Compound & Space group & Method & Bulk modulus B [GPa] & experimental value \\
\hline
TiN & - & r2SCAN meta-GGA & 297 & bulk modulus = 288 GPa (rock salt (B1)) \\
ScAlO3 & Pnma, No. 62 & r2SCAN meta-GGA & 170 & ScAlO3 (orthorhombic perovskite, Pnma): bulk modulus = 218 GPa (298 K) \\
Mg4B2O3 & P-3m1, No. 164 & r2SCAN meta-GGA & 159 & - \\
IrAsS & Pca21, No. 29 & r²SCAN+rVV10 & 189 & - \\